r2SCAN meta-GGA gives a substitutional silicon defect (Si_C) near the SiO2-on-SiC interface (4H polytype, (1-100) plane) (4H-SiC side of interface 1, depth 5.6 Å, site with 4 Si neighbors) (remark: one site in one model; the same calculation in HSE06 missed its lab check) a (+1/0) charge transition level above the VBM of 4H-SiC of 0.17 eV.